DFT results

compound  case  theory  remark  result
bare copper(111)  reaction Ta(NtBu)(NMe2)3 → Ta(NtBu)(NMe2)2* + NMe2* (Ta(NtBu)(NMe2)3 = (tert-butylimido)tris(dimethylamido)tantalum) at a full inhibitor layer of butanethiol (bound by BuSH → C4H9S* + ½ H2; 6.1 per nm²), less one molecule per cell,, in-plane cell area 1.48 nm²  rev-vdW-DF2//r2SCAN+rVV10  not checked against measurements; a surface atom is drawn up, over an unknown barrier; an inhibitor lifts off the surface, over an unknown barrier; an unconfirmed saddle; includes a rearrangement of the surface; the inhibitors move aside, over an unknown barrier  E$_{TS}$ − E(separated reactants) 1.63 eV; E$_a$ from the adsorbed state 2.22 eV; TS energy on the inhibited surface relative to that on the uninhibited surface, each at its best site 2.39 eV
bare W(110)  reaction C4H12NSi* → CH3* + C3H9NSi* at a full inhibitor layer of bis(dimethylamino)dimethylsilane (bound by SiMe2(NMe2)2 → SiC4H12N* + C2H6N*; 1.3 per nm²), 1.48 nm² cell  transition-state theory on r2SCAN+rVV10  this method missed its lab check on layers' densities and losses; faster ways of decomposing weren't searched; the product can fall back, so it assumes a further step that takes 1 s; the products may lie far above their lowest places; with estimated vibrations  log10 of the net rate per site in s⁻¹ at 150 °C, for this reaction in the absence of competing ones -5.6; log10 of the net rate per site in s⁻¹ at 250 °C, for this reaction in the absence of competing ones -4.7; log10 of the net rate per site in s⁻¹ at 350 °C, for this reaction in the absence of competing ones -4.0; log10 of the net rate per site in s⁻¹ at 450 °C, for this reaction in the absence of competing ones -3.5
Cu2O(100) with 5.6 bridging OH per nm² (a model of copper's native oxide), carrying the product of Ru(cymene)(chd) → C16H21Ru* + H* (by C-H scission, and then H2O leaves to the gas, taking the surface's OH with it)  reaction Ru(cymene)(C6H7)* + H2 → Ru(C6H7)(H2)* + cymene (with the co-reactant's H-H bond parted), 1.43 nm² cell, gas at 10 Pa  transition-state theory on optB88-vdW//r2SCAN+rVV10  not checked against measurements; a lower path may exist; crowded by its periodic images; from a constrained structure, not a true saddle; the precursor's own reaction is doubtful; with estimated vibrations  log10 of the net rate per site in s⁻¹ at 150 °C, for this reaction in the absence of competing ones -13.7; log10 of the net rate per site in s⁻¹ at 250 °C, for this reaction in the absence of competing ones -10.3; log10 of the net rate per site in s⁻¹ at 350 °C, for this reaction in the absence of competing ones -8.0; log10 of the net rate per site in s⁻¹ at 450 °C, for this reaction in the absence of competing ones -6.3
bare ruthenium(0001)  reaction [C2H5O]* + RuCp2 → C5H5* + [C2H5O]Ru(C5H5) (RuCp2 = bis(cyclopentadienyl)ruthenium) at a full inhibitor layer of ethanol (bound by EtOH → C2H5O* + ½ H2; 5.7 per nm²), in-plane cell area 1.57 nm²  rev-vdW-DF2//r2SCAN+rVV10  not checked against measurements; a lower path may exist; from a constrained structure, not a true saddle  E$_a$ from the adsorbed state 3.70 eV
Si(100)-(2×1) surface with one NH$_2$ and one H per dimer and all NH$_2$ groups aligned on one side of the row  tricarbonyl(trimethylenemethane)ruthenium adsorbed on a full inhibitor layer of butanethiol (bound by BuSH + NH2* → C4H9S* + NH3; 3.4 per nm²), less one molecule per cell,, in-plane cell area 1.18 nm²  r2SCAN+rVV10  -  shortest distance from the molecule's H to an inhibitor's S 2.74 Å; z(Ru, precursor) − z(top heavy atom, undisturbed layer) 0.7 Å
SiO$_2$(101) (α-cristobalite, 4.9 Si-H/nm²)  bis(cyclopentadienyl)ruthenium adsorbed, in-plane cell area 1.63 nm²  r2SCAN+rVV10  -  change in the surface-normal dipole moment per cell on adsorption, positive if its positive end is on the vacuum side 0.05 e Å; zero-point correction to the adsorption energy, ΔE$_{ZPE}$ 0.03 eV; ΔS$_{ads}$^harm at 250 °C, 1 bar -159 J/(mol K)
amorphous MoO3 with 4.1 OH per nm² (a model of molybdenum's native oxide), carrying the product of O-H* + Ru(dmpd)2 → O-Ru(dmpd)* + Hdmpd  H2 adsorbed, 1.46 nm² cell  transition-state theory on optB88-vdW//r2SCAN+rVV10  not checked against measurements; one patch of a glass that a learned potential made; the precursor's own reaction is doubtful  log10(k$_{des}$/s⁻¹) for molecular desorption at 150 °C 12.7; log10(k$_{des}$/s⁻¹) for molecular desorption at 250 °C 12.9; log10(k$_{des}$/s⁻¹) for molecular desorption at 350 °C 13.0; log10(k$_{des}$/s⁻¹) for molecular desorption at 450 °C 13.0
bare molybdenum(110)  inhibitor layer of iodoethane (bound by EtI → C2H5* + I*), in-plane cell area 1.54 nm²  optB88-vdW//r2SCAN+rVV10  r2SCAN+rVV10 missed its lab check on layers' densities and losses  saturated surface coverage, with filling stopped when sites run out or the energy gain per further molecule is more than 1.8 eV below that of the first 2.6 molecules per nm²
bare Mo(110) versus amorphous SiO2 with 4.1 OH per nm²  initial uptake of bis(cyclopentadienyl)dimethylhafnium with no inhibitor, precursor at 10 Pa  transition-state theory on r2SCAN+rVV10 (no better than guessing on published processes)  this method missed its lab check on sticking probabilities; first steps on ideal surfaces, not a film's selectivity; one patch of a glass that a learned potential made; the slab has a lower form; this approach missed its lab check on selectivity; uptake on Mo(110) may be too high  decadic logarithm of the uptake rate ratio r(Mo(110))/r(SiO$_2$) at 150 °C 0.0; decadic logarithm of the uptake rate ratio r(Mo(110))/r(SiO$_2$) at 250 °C 0.0; decadic logarithm of the uptake rate ratio r(Mo(110))/r(SiO$_2$) at 350 °C 0.3
bare TiN(100)  Si2Cl6 adsorbed on a full inhibitor layer of aniline (bound by aniline → C6H6N* + ½ H2; 4.5 per nm²), 1.78 nm² cell  optB88-vdW//r2SCAN+rVV10  not checked against measurements; its electronic state is in doubt  ΔE$_{ads}$ for the molecularly adsorbed state (negative = stable) -0.55 eV
bare platinum(111)  reaction Ru(EtCp)(NC4H4) → Ru(NC4H4)* + EtCp* (Ru(EtCp)(NC4H4) = (ethylcyclopentadienyl)(pyrrolyl)ruthenium), in-plane cell area 1.07 nm²  r2SCAN+rVV10  this method missed its lab check on barriers; a lower, reacted state exists; crowded by its periodic images; its electronic state is in doubt  E$_a$ from the adsorbed state 0.93 eV
a-Si$_3$N$_4$ surface bearing 4.3 NH$_2$ groups and 4.3 NH groups per nm²  reaction Si(NCO)4 → SiC4N4O4* (in which the surface's Si-N bond parts), in-plane cell area 1.16 nm²  optB88-vdW//r2SCAN+rVV10  not checked against measurements; its edge-sharing tetrahedra may be unusually reactive; one patch of a glass that a learned potential made; the reference surface relaxed to a lower form; the slab has a lower form; the surface rearranged as it relaxed  E(adsorbed products) − E(separated reactants) -1.91 eV
a-Al$_2$O$_3$ slab with 7.2 surface OH per nm²  bis(acetylacetonato)dicarbonylruthenium adsorbed, in-plane cell area 2.22 nm²  transition-state theory on rev-vdW-DF2//r2SCAN+rVV10  not checked against measurements; one patch of a glass that a learned potential made; the slab has a lower form  activation energy for molecular desorption from the Arrhenius equation at 250 °C 1.21 eV; log10(k$_{des}$/s⁻¹) for molecular desorption at 150 °C 6.6; log10(k$_{des}$/s⁻¹) for molecular desorption at 250 °C 9.4; log10(k$_{des}$/s⁻¹) for molecular desorption at 350 °C 11.3; log10(k$_{des}$/s⁻¹) for molecular desorption at 450 °C 12.6
bare NiAl(110) surface  bis(ethylcyclopentadienyl)ruthenium adsorbed on a full inhibitor layer of aniline (bound by aniline → C6H6N* + ½ H2; 4.3 per nm²), less one molecule per cell,, in-plane cell area 0.92 nm²  r2SCAN+rVV10  crowded by its periodic images  closest H···H contact between the adsorbed molecule and the inhibitor layer 2.16 Å; z(Ru, precursor) − z(top heavy atom, undisturbed layer) 1.9 Å; sum of the Bader net atomic charges over the adsorbed molecule 0.00 e
amorphous HfO2 with 6.7 OH per nm²  reaction O-H* + Hf(NMe2)4 → O-Hf(NMe2)3* + HNMe2 (Hf(NMe2)4 = tetrakis(dimethylamido)hafnium) at a full inhibitor layer of dichlorodimethylsilane (bound by SiMe2Cl2 + H* → SiC2H6Cl* + HCl; 3.3 per nm²), less one molecule per cell,, 1.19 nm² cell  optB88-vdW//r2SCAN+rVV10  not checked against measurements; one patch of a glass that a learned potential made; the top may be a constrained point on the way into the layer  E$_{TS}$ − E(separated reactants) -0.46 eV; E$_a$ from the adsorbed state 0.53 eV; TS energy on the inhibited surface relative to that on the uninhibited surface, each at its best site 1.56 eV
disordered RuO$_2$ adlayer on Ru(0001) with surface OH coverage of 3.8 per nm² (model of native RuOx on Ru)  reaction O-H* + Ru(chd)(CO)3 → O-Ru(CO)3(chd·H)* (Ru(chd)(CO)3 = tricarbonyl(1,3-cyclohexadiene)ruthenium), in-plane cell area 1.57 nm²  r2SCAN+rVV10  not checked against measurements; one patch of a glass that a learned potential made; other bonds change too  E(adsorbed products) − E(separated reactants) -0.91 eV